Relaxed structures from a DFT study of the reaction O-H* + SiH(NMe2)3 → O-SiH(NMe2)2* + HNMe2 (first ligand exchange) on hydroxylated monoclinic ZrO2(-111), with 2.3 terminal OH, 2.3 bridging OH and 2.3 H2O per nm²

They can include metastable forms and reference structures, such as a clean host or a free molecule. Learned potentials proposed many of the starting structures, and made any amorphous part.

A slab (C6H43N3O84SiZr36), relaxed in r2SCAN+rVV10 with the first 54 atoms held:
173
Lattice="11.9703 0 0 -4.9808 11.1149 0 0 0 30" pbc="T T F"
H 5.86 0.413 6.001
H 0.212 4.119 6
H 6.529 7.819 6
H 2.756 1.686 6.136
H 9.077 5.382 6.142
H 3.428 9.094 6.138
O 3.111 2.58 6.241
H 2.304 3.185 6.204
O -2.541 6.278 6.242
H 8.622 6.88 6.203
O 3.781 9.988 6.242
H 2.974 10.592 6.203
O 6.649 0.411 6.551
O 0.999 4.117 6.552
O 7.317 7.815 6.551
H 7.423 2.475 6.791
H 1.771 6.178 6.793
H -3.879 9.885 6.791
O 7.936 3.178 7.227
O 2.284 6.882 7.227
O -3.366 10.587 7.227
O 10.723 0.509 7.805
O 5.073 4.215 7.805
O -0.578 7.92 7.805
O 4.259 0.51 7.94
O -1.391 4.214 7.941
O 4.928 7.92 7.941
Zr 9.599 2.321 8.351
Zr 3.822 2.596 8.441
Zr 3.948 6.026 8.35
Zr -1.828 6.301 8.441
Zr -1.702 9.731 8.35
Zr 4.492 10.006 8.441
O 8.315 0.715 8.514
O 2.665 4.42 8.515
O -2.986 8.125 8.513
Zr 6.312 0.16 8.611
O 1.773 2 8.566
Zr 0.662 3.865 8.612
O 8.094 5.705 8.568
Zr 6.982 7.569 8.611
O 2.442 9.41 8.565
Zr 0.514 0.441 8.912
Zr 6.833 4.146 8.912
Zr 1.183 7.851 8.912
O 5.869 2.146 9.228
O 0.219 5.851 9.228
O 6.539 9.556 9.228
O -0.573 2.288 9.497
O 5.747 5.994 9.497
O 0.096 9.698 9.497
O 8.567 3.174 9.825
O 2.917 6.88 9.825
O -2.733 10.584 9.825
O 3.777 2.909 10.493
O -1.872 6.609 10.492
O 4.444 10.318 10.492
O 6.678 0.203 10.878
O 1.027 3.908 10.88
O 7.348 7.609 10.875
O 6.54 4.04 11.049
O 0.89 7.745 11.049
O 0.22 0.338 11.051
Zr 5.518 2.045 11.399
Zr -0.129 5.746 11.399
Zr 6.185 9.455 11.396
O 4.245 0.457 11.626
O -1.405 4.161 11.631
O 4.915 7.868 11.632
Zr -0.26 2.355 11.676
Zr 6.066 6.053 11.655
Zr 0.414 9.759 11.657
Zr 8.592 3.557 11.848
Zr 2.938 7.264 11.843
Zr -2.712 10.971 11.838
O 9.742 1.736 11.863
O 4.092 5.441 11.859
O -1.556 9.143 11.859
Zr 8.467 0.153 12.079
Zr 2.821 3.858 12.079
Zr -2.827 7.558 12.071
O 1.788 1.868 12.434
O 8.113 5.565 12.438
O 2.461 9.273 12.438
O 7.312 2.003 12.614
O 1.661 5.705 12.615
O -3.988 9.409 12.601
O 4.552 2.967 12.991
O -1.092 6.662 12.994
O 5.221 10.388 12.985
O -0.232 2.764 13.71
O 6.094 6.456 13.675
O 0.449 10.17 13.681
O 8.939 3.626 14.019
O 3.277 7.334 13.999
O -2.364 11.034 13.985
O 8.107 0.05 14.246
O -3.177 7.469 14.23
O 2.472 3.765 14.252
Zr 1.517 1.756 14.564
Zr 7.831 5.47 14.569
Zr 2.183 9.171 14.573
O 0.252 0.186 14.837
O 6.556 3.919 14.846
O 0.899 7.618 14.818
Zr -3.618 9.447 14.842
Zr 7.692 2.047 14.873
Zr 2.038 5.753 14.874
O 5.694 1.48 15.038
Zr 4.526 3.315 15.032
Zr -1.123 7.022 15.028
O 6.352 8.887 14.992
Zr 5.191 10.722 15.022
O 0.052 5.18 15.107
Zr -1.269 3.589 15.235
Zr 5.058 7.303 15.154
Zr -0.595 11.008 15.155
O 9.736 1.656 15.504
O 4.094 5.391 15.525
O -1.569 9.107 15.53
O 3.264 1.692 15.694
O -2.386 5.426 15.679
O 3.935 9.112 15.702
O 0.417 2.59 16.268
O 6.719 6.427 16.274
O 1.047 10.08 16.29
H 7.237 7.136 16.693
H 1.578 10.732 16.768
O 7.395 2.091 16.941
H 0.935 3.156 16.851
O -3.923 9.236 16.923
O 1.828 5.884 16.953
H 11.377 0.615 17.173
H 6.106 2.874 17.231
O 5.233 3.417 17.222
O -0.378 7.215 17.226
H -0.099 8.144 17.223
H 6.8 10.212 17.239
O 6.008 10.839 17.198
H 5.515 4.34 17.288
H 0.487 6.694 17.274
H -3.112 9.246 17.44
H 2.64 5.873 17.466
H 8.12 2.228 17.566
H 10.214 3.481 17.589
H 8.243 5.214 17.985
H -2.868 6.731 18.237
H 0.659 4.409 18.485
C 8.689 5.853 18.748
H 1.591 2.95 18.909
H 8.156 0.546 18.979
H 9.912 0.695 19.009
Si 10.107 3.528 19.106
C 0.863 3.687 19.28
H 7.886 6.192 19.42
C 8.999 0.99 19.523
N -2.252 5.14 19.474
N 8.873 2.437 19.588
H 6.769 2.504 19.716
N -0.355 3.052 19.737
H -1.121 6.816 20.044
H 1.352 4.243 20.093
C 7.655 2.858 20.258
H 7.61 3.944 20.323
H 9.011 0.551 20.53
C -1.595 5.932 20.489
H 0.46 1.294 20.575
C -0.157 2.158 20.856
H -0.825 5.343 20.988
H 10.858 1.791 21.226
H 7.61 2.452 21.278
H -2.307 6.277 21.251
H 0.352 2.672 21.683

A slab (C6H43N3O84SiZr36), relaxed in r2SCAN+rVV10 with the first 54 atoms held:
173
Lattice="11.9703 0 0 -4.9808 11.1149 0 0 0 30" pbc="T T F"
H 5.86 0.413 6.001
H 0.212 4.119 6
H 6.529 7.819 6
H 2.756 1.686 6.136
H 9.077 5.382 6.142
H 3.428 9.094 6.138
O 3.111 2.58 6.241
H 2.304 3.185 6.204
O -2.541 6.278 6.242
H 8.622 6.88 6.203
O 3.781 9.988 6.242
H 2.974 10.592 6.203
O 6.649 0.411 6.551
O 0.999 4.117 6.552
O 7.317 7.815 6.551
H 7.423 2.475 6.791
H 1.771 6.178 6.793
H -3.879 9.885 6.791
O 7.936 3.178 7.227
O 2.284 6.882 7.227
O -3.366 10.587 7.227
O 10.723 0.509 7.805
O 5.073 4.215 7.805
O -0.578 7.92 7.805
O 4.259 0.51 7.94
O -1.391 4.214 7.941
O 4.928 7.92 7.941
Zr 9.599 2.321 8.351
Zr 3.822 2.596 8.441
Zr 3.948 6.026 8.35
Zr -1.828 6.301 8.441
Zr -1.702 9.731 8.35
Zr 4.492 10.006 8.441
O 8.315 0.715 8.514
O 2.665 4.42 8.515
O -2.986 8.125 8.513
Zr 6.312 0.16 8.611
O 1.773 2 8.566
Zr 0.662 3.865 8.612
O 8.094 5.705 8.568
Zr 6.982 7.569 8.611
O 2.442 9.41 8.565
Zr 0.514 0.441 8.912
Zr 6.833 4.146 8.912
Zr 1.183 7.851 8.912
O 5.869 2.146 9.228
O 0.219 5.851 9.228
O 6.539 9.556 9.228
O -0.573 2.288 9.497
O 5.747 5.994 9.497
O 0.096 9.698 9.497
O 8.567 3.174 9.825
O 2.917 6.88 9.825
O -2.733 10.584 9.825
O 3.772 2.893 10.494
O -1.878 6.599 10.491
O 4.44 10.304 10.494
O 6.675 0.198 10.879
O 1.024 3.903 10.878
O 7.342 7.609 10.88
O 0.22 0.334 11.046
O 0.892 7.745 11.048
O 6.54 4.039 11.05
Zr 5.518 2.044 11.404
Zr -0.133 5.747 11.398
Zr 6.185 9.452 11.399
O 4.249 0.457 11.655
Zr -0.257 2.345 11.658
O -1.402 4.163 11.657
Zr 6.061 6.052 11.676
O 4.919 7.867 11.657
Zr 0.414 9.754 11.659
O 9.736 1.735 11.837
Zr 8.587 3.555 11.845
O 4.085 5.439 11.842
Zr 2.943 7.262 11.847
O -1.564 9.146 11.841
Zr -2.711 10.968 11.842
Zr 8.47 0.151 12.079
Zr 2.823 3.85 12.077
Zr -2.83 7.559 12.072
O 1.787 1.858 12.443
O 8.107 5.565 12.445
O 2.46 9.268 12.449
O 7.309 1.997 12.615
O 1.662 5.705 12.607
O -3.994 9.409 12.61
O 4.569 2.996 12.992
O -1.081 6.707 12.979
O 5.238 10.411 12.987
O -0.251 2.696 13.687
O 6.056 6.397 13.708
O 0.425 10.117 13.688
O 8.914 3.605 14.001
O 3.274 7.317 14.015
O -2.389 11.018 13.995
O 8.118 0.046 14.239
O 2.46 3.742 14.232
O -3.178 7.456 14.228
Zr 1.502 1.751 14.584
Zr 7.82 5.456 14.584
Zr 2.174 9.161 14.587
Zr 2.022 5.728 14.842
Zr -3.631 9.435 14.848
O 0.245 0.189 14.935
Zr 7.672 2.025 14.876
O 0.013 5.176 14.945
O 0.914 7.601 14.92
O 5.671 1.465 14.978
Zr 4.521 3.305 15.045
O 6.571 3.887 14.953
Zr -1.136 7.005 15.021
O 6.329 8.878 14.978
Zr 5.185 10.71 15.029
Zr -1.271 3.581 15.158
Zr 5.047 7.278 15.227
Zr -0.603 10.991 15.159
O 4.066 5.357 15.543
O -1.58 9.09 15.547
O 9.724 1.678 15.561
O 3.256 1.681 15.685
O -2.381 5.395 15.693
O 3.926 9.111 15.7
O 6.799 6.445 16.234
O 0.405 2.734 16.273
O 1.067 10.13 16.281
H 0.921 3.45 16.686
H 7.286 7.174 16.658
H 1.581 10.843 16.702
O 7.344 1.751 16.944
O 1.677 5.475 16.898
O -3.947 9.19 16.916
O -0.414 7.046 17.241
H 11.232 0.497 17.34
H 6.02 2.681 17.3
O 5.154 3.188 17.265
H 0.39 6.44 17.266
H -0.047 7.941 17.297
H 6.71 10.119 17.275
O 5.898 10.715 17.257
H 2.506 5.48 17.384
H -3.122 9.204 17.411
H 8.153 1.743 17.464
H 4.7 7.102 17.626
H 5.286 4.048 17.703
H 3.509 9.043 18.126
H 8.598 7.138 18.446
H 7.656 5.655 18.524
H 3.321 3.858 18.984
C 7.914 6.557 19.077
Si 5.111 6.91 19.069
H 2.785 5.546 19.208
C 3.317 9.043 19.199
N 6.73 7.326 19.417
H 2.231 8.991 19.358
N 4.856 5.248 19.48
H 7.725 9.185 19.457
C 3.476 4.778 19.559
H 3.667 10.005 19.599
N 3.98 7.924 19.84
H 5.803 3.426 19.968
H 8.472 6.273 19.98
C 7.058 8.576 20.079
C 5.728 4.456 20.337
H 6.156 9.156 20.27
H 6.726 4.88 20.383
H 3.203 4.573 20.602
H 7.563 8.392 21.037
C 3.757 7.844 21.267
H 5.331 4.409 21.361
H 2.686 7.767 21.492
H 4.254 6.964 21.682
H 4.143 8.728 21.795

A slab (C6H43N3O84SiZr36), relaxed in r2SCAN+rVV10 with the first 54 atoms held:
173
Lattice="11.9703 0 0 -4.9808 11.1149 0 0 0 30" pbc="T T F"
H 5.86 0.413 6.001
H 0.212 4.119 6
H 6.529 7.819 6
H 2.756 1.686 6.136
H 9.077 5.382 6.142
H 3.428 9.094 6.138
O 3.111 2.58 6.241
H 2.304 3.185 6.204
O -2.541 6.278 6.242
H 8.622 6.88 6.203
O 3.781 9.988 6.242
H 2.974 10.592 6.203
O 6.649 0.411 6.551
O 0.999 4.117 6.552
O 7.317 7.815 6.551
H 7.423 2.475 6.791
H 1.771 6.178 6.793
H -3.879 9.885 6.791
O 7.936 3.178 7.227
O 2.284 6.882 7.227
O -3.366 10.587 7.227
O 10.723 0.509 7.805
O 5.073 4.215 7.805
O -0.578 7.92 7.805
O 4.259 0.51 7.94
O -1.391 4.214 7.941
O 4.928 7.92 7.941
Zr 9.599 2.321 8.351
Zr 3.822 2.596 8.441
Zr 3.948 6.026 8.35
Zr -1.828 6.301 8.441
Zr -1.702 9.731 8.35
Zr 4.492 10.006 8.441
O 8.315 0.715 8.514
O 2.665 4.42 8.515
O -2.986 8.125 8.513
Zr 6.312 0.16 8.611
O 1.773 2 8.566
Zr 0.662 3.865 8.612
O 8.094 5.705 8.568
Zr 6.982 7.569 8.611
O 2.442 9.41 8.565
Zr 0.514 0.441 8.912
Zr 6.833 4.146 8.912
Zr 1.183 7.851 8.912
O 5.869 2.146 9.228
O 0.219 5.851 9.228
O 6.539 9.556 9.228
O -0.573 2.288 9.497
O 5.747 5.994 9.497
O 0.096 9.698 9.497
O 8.567 3.174 9.825
O 2.917 6.88 9.825
O -2.733 10.584 9.825
O 3.769 2.887 10.495
O -1.879 6.592 10.492
O 4.439 10.303 10.497
O 6.673 0.2 10.88
O 1.022 3.901 10.882
O 7.344 7.608 10.879
O 0.221 0.337 11.049
O 6.54 4.035 11.047
O 0.891 7.742 11.046
Zr 5.518 2.042 11.403
Zr -0.131 5.743 11.398
Zr 6.182 9.455 11.402
O 4.25 0.457 11.666
Zr -0.261 2.347 11.682
O -1.399 4.16 11.67
Zr 6.066 6.043 11.652
O 4.921 7.868 11.665
Zr 0.413 9.752 11.656
O 9.733 1.734 11.836
O 4.082 5.439 11.83
Zr 2.939 7.261 11.841
O -1.566 9.144 11.835
Zr -2.713 10.971 11.84
Zr 8.592 3.551 11.852
Zr 8.467 0.15 12.084
Zr 2.821 3.85 12.079
Zr -2.828 7.555 12.07
O 8.112 5.556 12.446
O 2.459 9.269 12.442
O 1.779 1.86 12.454
O 7.312 1.999 12.617
O 1.659 5.702 12.611
O -3.989 9.413 12.607
O 4.57 3.004 12.987
O -1.075 6.704 12.981
O 5.242 10.43 12.988
O -0.275 2.675 13.725
O 6.062 6.364 13.675
O 0.418 10.087 13.686
O 8.907 3.605 14.03
O 3.255 7.325 13.993
O -2.402 11.02 13.997
O 8.105 0.027 14.244
O 2.463 3.742 14.237
O -3.183 7.448 14.217
Zr 1.492 1.751 14.601
Zr 7.815 5.452 14.591
Zr 2.175 9.156 14.583
Zr -3.636 9.424 14.839
O 5.667 1.446 14.93
Zr 7.673 2.019 14.878
Zr 2.018 5.731 14.852
O 0.91 7.599 14.922
O 6.329 8.86 14.88
O 0.252 0.166 15.02
Zr 4.527 3.317 15.033
O 6.556 3.889 14.983
O 0.012 5.169 14.994
Zr -1.138 7.001 15.02
Zr 5.199 10.719 15.035
Zr 5.053 7.274 15.137
Zr -0.609 10.986 15.138
Zr -1.28 3.57 15.246
O 9.712 1.642 15.534
O 4.061 5.382 15.514
O -1.593 9.089 15.548
O 3.26 1.68 15.71
O -2.392 5.413 15.684
O 3.926 9.086 15.723
O 6.734 6.485 16.233
O 0.477 2.743 16.25
O 1.053 10.128 16.285
H 7.252 7.222 16.616
H 0.98 3.449 16.687
H 1.573 10.836 16.702
O 7.295 1.856 16.939
O 1.729 5.561 16.932
O -3.989 9.007 16.896
H 6.01 2.602 17.231
O -0.416 7.073 17.248
H 6.706 9.861 17.239
O 5.094 3.084 17.255
H 0.408 6.497 17.275
H -0.079 7.981 17.287
O 5.823 10.364 17.25
H 2.552 5.565 17.431
H -3.195 9.023 17.438
H 7.993 2.057 17.584
H 4.468 2.443 17.61
H 10.253 3.479 17.63
H 5.166 9.736 17.573
H 7.961 4.984 18.022
H 8.793 6.533 18.154
H 0.598 4.393 18.64
C 8.399 5.688 18.732
H 8.35 0.351 18.84
H 10.068 0.765 18.816
H 1.447 2.908 19.1
Si 10.005 3.506 19.129
C 9.139 0.901 19.369
H 7.586 6.056 19.374
N 8.811 2.314 19.467
C 0.756 3.686 19.456
N 9.444 5.062 19.515
H 6.735 2.097 19.721
N -0.499 3.121 19.901
H -1.451 6.823 19.934
C 7.594 2.568 20.215
H 7.407 3.639 20.284
H 1.254 4.232 20.27
H 9.251 0.444 20.362
C -1.886 5.957 20.452
H 0.215 1.356 20.82
H -1.088 5.439 20.985
C -0.373 2.256 21.051
H 7.658 2.162 21.235
H -2.604 6.333 21.192
H 10.615 1.94 21.402
H 0.128 2.776 21.878

A slab (C6H43N3O84SiZr36), relaxed in r2SCAN+rVV10 with the first 54 atoms held:
173
Lattice="11.9703 0 0 -4.9808 11.1149 0 0 0 30" pbc="T T F"
H 5.86 0.413 6.001
H 0.212 4.119 6
H 6.529 7.819 6
H 2.756 1.686 6.136
H 9.077 5.382 6.142
H 3.428 9.094 6.138
O 3.111 2.58 6.241
H 2.304 3.185 6.204
O -2.541 6.278 6.242
H 8.622 6.88 6.203
O 3.781 9.988 6.242
H 2.974 10.592 6.203
O 6.649 0.411 6.551
O 0.999 4.117 6.552
O 7.317 7.815 6.551
H 7.423 2.475 6.791
H 1.771 6.178 6.792
H -3.879 9.885 6.791
O 7.936 3.178 7.227
O 2.284 6.882 7.227
O -3.366 10.587 7.227
O 10.723 0.509 7.805
O 5.073 4.215 7.805
O -0.578 7.92 7.805
O 4.259 0.51 7.94
O -1.391 4.214 7.941
O 4.928 7.92 7.941
Zr 9.599 2.321 8.351
Zr 3.822 2.596 8.441
Zr 3.948 6.026 8.35
Zr -1.828 6.301 8.441
Zr -1.702 9.731 8.35
Zr 4.492 10.006 8.441
O 8.315 0.715 8.514
O 2.665 4.42 8.515
O -2.986 8.125 8.513
Zr 6.312 0.16 8.612
O 1.773 2 8.566
Zr 0.662 3.864 8.612
O 8.094 5.704 8.568
Zr 6.982 7.569 8.612
O 2.442 9.41 8.565
Zr 0.514 0.441 8.912
Zr 6.834 4.146 8.912
Zr 1.183 7.85 8.912
O 5.869 2.146 9.228
O 0.219 5.851 9.228
O 6.539 9.556 9.228
O -0.573 2.288 9.497
O 5.747 5.994 9.497
O 0.096 9.698 9.497
O 8.567 3.174 9.825
O 2.917 6.88 9.825
O -2.733 10.584 9.825
O 3.769 2.89 10.493
O -1.878 6.601 10.5
O 4.441 10.299 10.491
O 6.672 0.197 10.878
O 1.023 3.904 10.88
O 7.346 7.608 10.881
O 0.222 0.333 11.048
O 6.541 4.04 11.046
O 0.89 7.743 11.05
Zr 5.514 2.041 11.398
Zr -0.138 5.751 11.41
Zr 6.189 9.449 11.399
O 4.249 0.457 11.666
Zr -0.254 2.343 11.66
O -1.402 4.163 11.66
Zr 6.064 6.05 11.657
O 4.918 7.867 11.659
Zr 0.411 9.754 11.664
O 9.736 1.734 11.836
Zr 8.589 3.557 11.841
O 4.083 5.44 11.833
Zr 2.937 7.261 11.845
O -1.566 9.145 11.835
Zr -2.712 10.964 11.848
Zr 8.472 0.147 12.07
Zr 2.819 3.855 12.075
Zr -2.825 7.559 12.09
O 1.789 1.856 12.449
O 8.109 5.563 12.447
O 2.454 9.268 12.449
O 7.308 1.997 12.608
O 1.659 5.702 12.618
O -3.988 9.407 12.615
O 4.572 3.013 12.98
O -1.077 6.714 13.005
O 5.237 10.409 12.979
O -0.25 2.697 13.687
O 6.067 6.398 13.687
O 0.402 10.083 13.698
O 8.906 3.601 13.99
O 3.256 7.311 14
O -2.386 11.018 14.013
O 8.119 0.043 14.225
O 2.47 3.742 14.233
O -3.192 7.449 14.251
Zr 1.498 1.749 14.593
Zr 7.822 5.452 14.581
Zr 2.166 9.161 14.59
Zr 7.666 2.023 14.845
O 0.237 0.191 14.917
O 5.65 1.473 14.933
O 6.568 3.889 14.949
Zr 2.019 5.721 14.869
Zr -3.627 9.434 14.868
Zr 4.51 3.295 15.024
O 0.015 5.166 14.953
O 0.93 7.589 15.008
O 6.333 8.876 14.953
Zr 5.18 10.711 15.023
Zr -1.126 7.007 15.071
Zr -1.276 3.577 15.158
Zr 5.043 7.285 15.153
Zr -0.603 10.981 15.187
O -1.579 9.066 15.547
O 9.705 1.681 15.551
O 4.072 5.385 15.552
O 3.262 1.688 15.707
O -2.402 5.374 15.679
O 3.933 9.098 15.689
O 1.146 10.222 16.224
O 0.397 2.726 16.271
O 6.715 6.431 16.279
H 1.639 10.984 16.594
H 0.916 3.452 16.672
H 7.233 7.148 16.683
O 7.302 1.688 16.911
O 1.699 5.285 16.914
O -4.001 9.258 16.922
O 5.241 3.329 17.248
H 6.704 10.152 17.233
O 5.879 10.75 17.231
H 11.208 0.536 17.303
H 6.029 2.704 17.271
H 5.629 4.216 17.288
H 0.328 6.171 17.276
O -0.515 6.707 17.27
H 8.104 1.667 17.442
H 2.513 5.262 17.425
H -3.279 9.306 17.563
H -1.001 10.277 17.937
H -0.4 7.416 17.955
H 1.366 9.331 18.157
H 4.369 1.312 18.712
H 1.857 7.76 18.79
H 7.936 7.582 18.902
H -2.345 7.076 18.958
C 1.346 8.697 19.041
Si -1.172 9.728 19.311
N -0.038 8.412 19.431
C -3.107 7.65 19.482
N -2.715 9.043 19.639
H 7.279 9.774 19.573
C 4.354 1.304 19.801
H 1.903 9.18 19.854
H 3.595 2.028 20.127
H 5.33 1.661 20.155
C -3.793 9.847 20.195
H 0.306 6.523 20.293
H -3.497 10.895 20.251
N -0.922 11.092 20.302
H 8.676 7.177 20.456
C -0.068 7.512 20.581
H -1.079 7.396 20.965
H -4.057 9.51 21.206
H 0.569 7.886 21.394
C -1.012 11.014 21.744
H 3.186 0.563 22.134
H -1.254 9.996 22.058
H 4.915 0.186 22.222

A slab (H24O84Zr36), relaxed in r2SCAN+rVV10 with the first 54 atoms held:
144
Lattice="11.9703 0 0 -4.9808 11.1149 0 0 0 30" pbc="T T F"
H 5.86 0.413 6.001
H 0.212 4.119 6
H 6.529 7.819 6
H 2.756 1.686 6.136
H 9.077 5.382 6.142
H 3.428 9.094 6.138
O 3.111 2.58 6.241
H 2.304 3.185 6.204
O -2.541 6.278 6.242
H 8.622 6.88 6.203
O 3.781 9.988 6.242
H 2.974 10.592 6.203
O 6.649 0.411 6.551
O 0.999 4.117 6.552
O 7.317 7.815 6.551
H 7.423 2.475 6.791
H 1.771 6.178 6.792
H -3.879 9.885 6.791
O 7.936 3.178 7.227
O 2.284 6.882 7.227
O -3.366 10.587 7.227
O 10.723 0.509 7.805
O 5.073 4.215 7.805
O -0.578 7.92 7.805
O 4.259 0.51 7.94
O -1.391 4.214 7.941
O 4.928 7.92 7.941
Zr 9.599 2.321 8.351
Zr 3.822 2.596 8.441
Zr 3.948 6.026 8.35
Zr -1.828 6.301 8.441
Zr -1.702 9.731 8.35
Zr 4.492 10.006 8.441
O 8.315 0.715 8.514
O 2.665 4.42 8.515
O -2.986 8.125 8.513
Zr 6.312 0.16 8.612
O 1.773 2 8.566
Zr 0.662 3.864 8.612
O 8.094 5.704 8.568
Zr 6.982 7.569 8.612
O 2.442 9.41 8.565
Zr 0.514 0.441 8.912
Zr 6.834 4.146 8.912
Zr 1.183 7.85 8.912
O 5.869 2.146 9.228
O 0.219 5.851 9.228
O 6.539 9.556 9.228
O -0.573 2.288 9.497
O 5.747 5.994 9.497
O 0.096 9.698 9.497
O 8.567 3.174 9.825
O 2.917 6.88 9.825
O -2.733 10.584 9.825
O 3.787 2.911 10.506
O -1.869 6.627 10.483
O 4.44 10.311 10.492
O 6.685 0.221 10.889
O 1.034 3.899 10.887
O 7.343 7.622 10.867
O 0.887 7.747 11.046
O 0.221 0.343 11.054
O 6.537 4.032 11.054
Zr 5.521 2.043 11.402
Zr -0.131 5.749 11.395
Zr 6.191 9.453 11.386
O 4.243 0.459 11.594
O -1.405 4.164 11.596
O 4.911 7.861 11.629
Zr -0.27 2.358 11.707
Zr 6.061 6.057 11.652
Zr 0.411 9.767 11.656
O 9.727 1.736 11.849
Zr 8.598 3.575 11.828
Zr 2.936 7.254 11.844
O 4.096 5.42 11.877
O -1.545 9.159 11.886
Zr -2.714 10.986 11.85
Zr 8.473 0.146 12.091
Zr 2.809 3.843 12.088
Zr -2.828 7.575 12.06
O 8.108 5.592 12.403
O 2.444 9.262 12.433
O 1.777 1.871 12.459
O 1.656 5.697 12.606
O -3.985 9.423 12.599
O 7.32 2.013 12.667
O 4.556 2.893 13.038
O -1.102 6.671 12.973
O 5.22 10.368 12.972
O -0.253 2.754 13.732
O 6.101 6.454 13.673
O 0.472 10.272 13.685
O 8.978 3.693 13.931
O 3.273 7.316 13.991
O -2.355 11.063 14
O 8.082 0.021 14.247
O 2.467 3.764 14.247
O -3.172 7.487 14.214
Zr 7.848 5.487 14.536
Zr 1.478 1.782 14.594
Zr 2.191 9.162 14.565
Zr 7.755 2.096 14.823
O 6.557 3.921 14.767
O 0.895 7.609 14.788
O 0.268 0.176 14.894
Zr 1.99 5.73 14.863
Zr -3.606 9.461 14.861
Zr 4.55 3.338 15.042
Zr -1.126 7.031 15.011
O 6.366 8.845 14.986
Zr 5.198 10.67 15.003
O -0.005 5.174 15.06
Zr 5.048 7.282 15.15
Zr -0.576 11.018 15.183
O 9.795 1.551 15.287
Zr -1.383 3.586 15.299
O 5.848 1.521 15.408
O 4.085 5.377 15.511
O -1.552 9.151 15.522
O 3.308 1.72 15.678
O -2.401 5.502 15.688
O 3.924 9.07 15.7
O 0.359 2.677 16.317
O 6.692 6.339 16.295
O 1.021 9.967 16.301
O 8.615 3.167 16.569
H 7.217 7.025 16.742
H 0.87 3.348 16.795
H 8.265 3.986 16.936
O 1.758 5.687 16.939
O -3.924 9.214 16.924
H 1.568 10.534 16.854
H 5.687 4.616 17.157
O -0.369 7.21 17.195
H -0.011 8.112 17.188
O 5.899 10.74 17.219
H 11.212 0.528 17.325
O 5.293 3.731 17.271
H 0.438 6.615 17.268
H 6.716 10.155 17.266
H 6.028 3.134 17.461
H 2.563 5.681 17.463
H -3.131 9.209 17.467
